Simulation summary

H bound to the C vacancy in V<sub>2</sub>AlC (vanadium aluminum carbide) in P6<sub>3</sub>/mmc (H coordinated by 6 V) was studied in r2SCAN meta-GGA (remark: rough, from a coarse k-mesh), where its Ω<sub>rel</sub> equals -2.7 Å^3. Mg on Al's site in θ-Al2O3 in C2/m (in its lowest form at each charge) was studied in DD-r²SCAN (remark: not checked against measurements), where its defect relaxation volume for q = 0 equals 6.1 Å^3. A nitrogen–nitrogen defect pair (N<sub>i</sub>–N<sub>i</sub>) in wurtzite aluminum nitride in P6<sub>3</sub>mc (most favourable atomic arrangement for each defect charge) was studied in DD-r²SCAN (remark: not checked against measurements), where its relaxation volume at charge +1, Fermi level at the top of the valence band equals 18.1 Å^3, its Ω<sub>rel</sub> for q = +1 with E<sub>F</sub> at the conduction-band minimum equals 25.2 Å^3, its rate of change of the formation energy with equibiaxial tensile strain in (001), charge +1, Fermi level at the top of the valence band equals -467 meV/%, its strain derivative of the defect formation energy for uniaxial stress along [100] (tensile strain positive), charge state +1, E<sub>F</sub> at the VBM, minimum over defect orientations equals -255 meV/% and its upper limit over orientations of the formation energy vs. tensile strain slope, uniaxial stress along [100], charge +1, Fermi energy at the valence band edge equals -11 meV/%. Within r2SCAN meta-GGA, tin at a substitutional site (Sn<sub>Mo</sub>) in Mo (molybdenum) in Im-3m is found to have an Ω<sub>rel</sub> (supercell size: 216 sites) of 4.1 Å^3, a minimum interatomic distance between the defect atom and Mo of 2.80 Å and a Bader charge of the Sn defect atom of -0.22 e. Within r2SCAN meta-GGA, hydrogen in an interstitial position (H<sub>i</sub>) in ZrC (zirconium carbide) in Fm-3m (energetically preferred site, H with 1 neighboring C) (remark: rough, from a coarse k-mesh) is found to have an Ω<sub>rel</sub> of 2.7 Å^3. A gallium–vacancy defect pair (Ga<sub>Zn</sub>–v<sub>Zn</sub>) in zincite (zinc oxide) (in the lowest-lying minimum on its diffusion path) was studied in r2SCAN meta-GGA (remark: a rival form or path lies close; not checked against measurements), where its relaxation volume at charge -1, Fermi level at the top of the valence band equals -1.0 Å^3 and its Ω<sub>rel</sub> for q = -1 with E<sub>F</sub> at the conduction-band minimum equals -2.6 Å^3. Interstitial Ta in HfZrO4 in Pc (an ordered alloy, in the lowest form on its migration path) was studied in r2SCAN meta-GGA (remark: a rival form or path lies close; not checked against measurements), where its relaxation volume at charge +2, Fermi level at the top of the valence band equals 18.6 Å^3 and its Ω<sub>rel</sub> for q = +2 with E<sub>F</sub> at the conduction-band minimum equals 22.8 Å^3. Within RPBE, iridium at a substitutional site (Ir<sub>Ta</sub>) in Ta (tantalum) in Im-3m (remark: the same calculation in PBEsol missed its lab check) is found to have an Ω<sub>rel</sub> of -5.6 Å^3, a formation energy sensitivity to equibiaxial tensile strain in the (110) plane, ∂E<sub>form</sub>/∂ε of 65 meV/% and a ∂E<sub>form</sub>/∂ε for [100] uniaxial loading with free lateral relaxation, tensile strain positive of 16 meV/%. Within HSE06 hybrid DFT, a hydrogen–hydrogen defect pair (H<sub>i</sub>–H<sub>i</sub>) in sphalerite zinc selenide (most favourable atomic arrangement for each defect charge) (remark: not checked against measurements) is found to have a defect relaxation volume for q = 0 of 6.5 Å^3, a minimum dE_f/dε over defect orientations for biaxial tensile strain in the (001) plane, charge state 0 of -28 meV/%, a max. slope of formation energy vs. (001) biaxial tensile strain across orientational variants of the defect, charge 0 of -18 meV/%, a rate of change of the formation energy with uniaxial-stress tensile strain along [110], q = 0, lowest value over orientations of -14 meV/% and a strain sensitivity of the defect formation energy under [110] uniaxial tensile stress, signed maximum over orientations (q = 0) of -9 meV/%. A vacancy–hydrogen defect pair (v<sub>O</sub>–H<sub>i</sub>) in baddeleyite (zirconia) (most favourable atomic arrangement for each defect charge) was studied in HSE06 hybrid DFT (remark: not checked against measurements), where its relaxation volume at charge -1, Fermi level at the top of the valence band equals 0.7 Å^3, its Ω<sub>rel</sub> for q = -1 with E<sub>F</sub> at the conduction-band minimum equals 1.3 Å^3, its rate of change of the formation energy with equibiaxial tensile strain in (001), charge -1, Fermi level at the top of the valence band equals -84 meV/% and its strain sensitivity of the charged-state formation energy at the VBM, q = -1, uniaxial tensile stress along [100], signed per unit tensile strain equals -71 meV/%. A native silicon interstitial (Si<sub>i</sub>) in NiSi (nickel monosilicide) in Pnma (displacing one Ni atom from its lattice site) was studied in r2SCAN meta-GGA, where its Ω<sub>rel</sub> (supercell size: 192 sites) equals 18.7 Å^3, its minimum interatomic distance between the defect atom and Ni equals 2.18 Å and its Bader charge of the Si defect atom equals 0.24 e. A carbon–gallium defect pair (C<sub>Si</sub>–Ga<sub>Si</sub>) in silicon-I (most favourable atomic arrangement for each defect charge) was studied in DD-r²SCAN, where its relaxation volume at charge -1, Fermi level at the top of the valence band equals -21.6 Å^3, its Ω<sub>rel</sub> for q = -1 with E<sub>F</sub> at the conduction-band minimum equals -18.9 Å^3, its rate of change of the formation energy with equibiaxial tensile strain in (001), charge -1, Fermi level at the top of the valence band equals 169 meV/%, its strain derivative of the defect formation energy for uniaxial stress along [110] (tensile strain positive), charge state -1, E<sub>F</sub> at the VBM, minimum over defect orientations equals 75 meV/% and its upper limit over orientations of the formation energy vs. tensile strain slope, uniaxial stress along [110], charge -1, Fermi energy at the valence band edge equals 84 meV/%. Within HSE06 hybrid DFT, a vacancy of Ga next to interstitial H in CuAu-I ordered InGaAs2 in P-4m2 (an ordered alloy, in its lowest form at each charge) (remark: not checked against measurements) is found to have a defect relaxation volume for q = 0 of -0.9 Å^3, a strain derivative of the formation energy in charge state 0 under tensile biaxial strain in the (001) plane of -35 meV/%, a lower limit over orientations of the formation energy vs. tensile strain slope, [100] uniaxial stress in the tetragonal setting, charge 0 of -31 meV/% and a max ∂E<sub>form</sub>/∂ε for uniaxial stress along tetragonal [100], tension positive, maximum taken over orientations, charge state q = 0 of -4 meV/%. Within r2SCAN meta-GGA, a fluorine atom occupying an oxygen lattice site (F<sub>O</sub>) in cubic scandium oxide (most favourable atomic arrangement for each defect charge) (remark: not checked against measurements) is found to have a relaxation volume at charge -1, Fermi level at the top of the valence band of 6.8 Å^3, an Ω<sub>rel</sub> for q = -1 with E<sub>F</sub> at the conduction-band minimum of 5.5 Å^3, a lowest (most negative or least positive) strain derivative of the formation energy among defect orientations, (001) biaxial tension, charge state -1, Fermi level at the valence band maximum of -95 meV/%, a max. slope of formation energy vs. (001) biaxial tensile strain across orientational variants of the defect, q = -1, E<sub>F</sub> = VBM of -78 meV/%, a strain derivative of the defect formation energy for uniaxial stress along [110] (tensile strain positive), charge state -1, E<sub>F</sub> at the VBM, minimum over defect orientations of -52 meV/% and an upper limit over orientations of the formation energy vs. tensile strain slope, uniaxial stress along [110], charge -1, Fermi energy at the valence band edge of -11 meV/%. Within r2SCAN meta-GGA, Pt on Si's site in WSi2 in I4/mmm is found to have an Ω<sub>rel</sub> (supercell size: 225 sites) of 6.7 Å^3, a minimum interatomic distance between the defect atom and Si of 2.50 Å, an off-center displacement of the Pt defect atom of 0.09 Å and a Bader charge of the Pt defect atom of -1.36 e. A native silicon interstitial (Si<sub>i</sub>) in TiSi (titanium monosilicide) in Pnma (most stable open-site configuration found, dumbbells excluded) was studied in r2SCAN meta-GGA, where its Ω<sub>rel</sub> (supercell size: 96 sites) equals 17.5 Å^3 and its Q<sub>Bader</sub>(Si_i) equals -1.00 e. Nitrogen in an interstitial position (N<sub>i</sub>) in α-tungsten (in the lowest-lying minimum on its diffusion path) was studied in r2SCAN meta-GGA (remark: the same calculation in PBEsol missed its lab check), where its Ω<sub>rel</sub> equals 7.6 Å^3. A carbon–silicon defect pair (C<sub>O</sub>–Si<sub>Hf</sub>) in monoclinic hafnium oxide in P2<sub>1</sub>/c (most favourable atomic arrangement for each defect charge) was studied in HSE06 hybrid DFT (remark: not checked against measurements), where its relaxation volume at charge -2, Fermi level at the top of the valence band equals 4.8 Å^3, its Ω<sub>rel</sub> for q = -2 with E<sub>F</sub> at the conduction-band minimum equals 4.7 Å^3, its rate of change of the formation energy with equibiaxial tensile strain in (001), charge -2, Fermi level at the top of the valence band equals -75 meV/% and its strain sensitivity of the charged-state formation energy at the VBM, q = -2, uniaxial tensile stress along [100], signed per unit tensile strain equals -172 meV/%. A silver atom occupying a gallium lattice site (Ag<sub>Ga</sub>) in wurtzite gallium nitride in P6<sub>3</sub>mc (most favourable atomic arrangement for each defect charge) was studied in HSE06 hybrid DFT (remark: not checked against measurements), where its defect relaxation volume for q = 0 equals 7.4 Å^3, its strain derivative of the formation energy in charge state 0 under tensile biaxial strain in the (001) plane equals -154 meV/%, its rate of change of the formation energy with uniaxial-stress tensile strain along [100], q = 0, lowest value over orientations equals -66 meV/% and its strain sensitivity of the defect formation energy under [100] uniaxial tensile stress, signed maximum over orientations (q = 0) equals -25 meV/%. Within HSE06 hybrid DFT, interstitial Ti in C in Fd-3m (in the lowest form on its migration path) (remark: the same calculation in r2SCAN missed its lab check) is found to have a defect relaxation volume for q = 0 of 20.2 Å^3. A magnesium atom occupying an aluminum lattice site (Mg<sub>Al</sub>) in Cu-Al compound CuAl in C2/m (4i Wyckoff site of Al, closest atom Cu at a distance of 2.50 Å, unit cell with β = 125°) was studied in r2SCAN meta-GGA, where its Ω<sub>rel</sub> (supercell size: 240 sites) equals 4.1 Å^3, its minimum interatomic distance between the defect atom and Cu equals 2.55 Å and its Bader charge of the Mg defect atom equals 1.58 e. H migration by the interstitial mechanism in NbAl3 in I4/mmm (at the highest saddle for diffusion within the (001) plane, H next to 2 Al and 1 Nb) was studied in r2SCAN meta-GGA (remark: rough, from a coarse k-mesh), where its Ω<sub>rel</sub> equals 3.1 Å^3. Fluorine in an interstitial position (F<sub>i</sub>) in C54-titanium disilicide (in the lowest-lying minimum on its diffusion path) was studied in DFT (PBEsol) (remark: a rival form or path lies close; not checked against measurements), where its Ω<sub>rel</sub> equals 14.3 Å^3. Zr on Pt's site next to a vacancy of Pt in Pt in Fm-3m (in the lowest form on its migration path) was studied in RPBE (remark: a rival form or path lies close; the same calculation in PBEsol missed its lab check), where its Ω<sub>rel</sub> equals -2.6 Å^3. Within r2SCAN meta-GGA, iron at a substitutional site (Fe<sub>Al</sub>) in α-aluminum (remark: the same calculation in PBEsol missed its lab check) is found to have an Ω<sub>rel</sub> of -7.7 Å^3, a formation energy sensitivity to equibiaxial tensile strain in the (111) plane, ∂E<sub>form</sub>/∂ε of 53 meV/% and a ∂E<sub>form</sub>/∂ε for [100] uniaxial loading with free lateral relaxation, tensile strain positive of 15 meV/%. A tin atom occupying an indium lattice site (Sn<sub>In</sub>) in bixbyite indium oxide in Ia-3 (most favourable atomic arrangement for each defect charge) was studied in HSE06 hybrid DFT (remark: not checked against measurements), where its relaxation volume at charge +1, Fermi level at the top of the valence band equals -2.0 Å^3, its Ω<sub>rel</sub> for q = +1 with E<sub>F</sub> at the conduction-band minimum equals 4.0 Å^3, its rate of change of the formation energy with equibiaxial tensile strain in (001), charge +1, Fermi level at the top of the valence band equals 22 meV/%, its strain derivative of the defect formation energy for uniaxial stress along [110] (tensile strain positive), charge state +1, E<sub>F</sub> at the VBM, minimum over defect orientations equals -2 meV/% and its upper limit over orientations of the formation energy vs. tensile strain slope, uniaxial stress along [110], charge +1, Fermi energy at the valence band edge equals 17 meV/%. Within r2SCAN meta-GGA, a germanium atom occupying a silicon lattice site (Ge<sub>Si</sub>) in TaSi<sub>2</sub> (tantalum disilicide) in P6<sub>2</sub>22 is found to have an Ω<sub>rel</sub> (supercell size: 243 sites) of 2.4 Å^3, a minimum interatomic distance between the defect atom and Si of 2.59 Å and a Bader charge of the Ge defect atom of -0.53 e. Within r2SCAN meta-GGA, manganese at a substitutional site (Mn<sub>Ag</sub>) in Ag (silver) in Fm-3m is found to have an Ω<sub>rel</sub> (supercell size: 216 sites) of -1.3 Å^3, a minimum interatomic distance between the defect atom and Ag of 2.89 Å, a Bader charge of the Mn defect atom of 0.82 e and a local magnetic moment of the Mn defect atom, positive when parallel to the cell's total moment of 4.40 μB. A zinc–vacancy defect pair (Zn<sub>La</sub>–v<sub>La</sub>) in A-lanthanum oxide (in the lowest-lying minimum on its diffusion path) was studied in DFT (PBEsol) (remark: the pair may not be bound; a rival form or path lies close; not checked against measurements), where its relaxation volume at charge -4, Fermi level at the top of the valence band equals 3.6 Å^3 and its Ω<sub>rel</sub> for q = -4 with E<sub>F</sub> at the conduction-band minimum equals 2.3 Å^3. Within HSE06 hybrid DFT, a missing tin atom (v<sub>Sn</sub>) in rutile tin dioxide in P4<sub>2</sub>/mnm (most favourable atomic arrangement for each defect charge) (remark: the same atoms are lower as another defect; a doubtful state; the spin is unsure; not checked against measurements) is found to have a defect relaxation volume for q = 0 of 5.1 Å^3, a strain derivative of the formation energy in charge state 0 under tensile biaxial strain in the (001) plane of -73 meV/%, a rate of change of the formation energy with uniaxial-stress tensile strain along [100], q = 0, lowest value over orientations of -48 meV/% and a strain sensitivity of the defect formation energy under [100] uniaxial tensile stress, signed maximum over orientations (q = 0) of 17 meV/%. Within HSE06 hybrid DFT, an arsenic atom occupying a silicon lattice site (As<sub>Si</sub>) in beta-silicon nitride (most favourable atomic arrangement for each defect charge) (remark: not checked against measurements) is found to have a relaxation volume at charge -3, Fermi level at the top of the valence band of 9.3 Å^3, an Ω<sub>rel</sub> for q = -3 with E<sub>F</sub> at the conduction-band minimum of 2.7 Å^3, a rate of change of the formation energy with equibiaxial tensile strain in (001), charge -3, Fermi level at the top of the valence band of -235 meV/%, a strain derivative of the defect formation energy for uniaxial stress along [100] (tensile strain positive), charge state -3, E<sub>F</sub> at the VBM, minimum over defect orientations of -137 meV/% and an upper limit over orientations of the formation energy vs. tensile strain slope, uniaxial stress along [100], charge -3, Fermi energy at the valence band edge of -23 meV/%. A boron atom occupying a silicon lattice site (B<sub>Si</sub>) in sinoite (disilicon dinitride oxide) (most favourable atomic arrangement for each defect charge) was studied in HSE06 hybrid DFT (remark: not checked against measurements), where its defect relaxation volume for q = 0 equals -9.1 Å^3.